Calculated properties

non-crystalline In2O3, O atom (neighbours In at 2.07 Å (which has 5 O), In at 2.19 Å (5 O), In at 2.24 Å (5 O), In at 2.46 Å (6 O); 2.88 Å from the defect) at an O vacancy holding one H (charge +1; as H on metal; the missing O was bonded to 4 In; nearest metals In at 2.2 Å, In at 2.3 Å, In at 2.3 Å, In at 2.6 Å and In at 3.9 Å) / HSE06 on r2SCAN geometries (remark: such values missed their lab check; a learned potential made the glass) / C_Q (e²qQ/h) of ¹⁷O: 2.23 MHz / EFG asymmetry parameter η: 0.17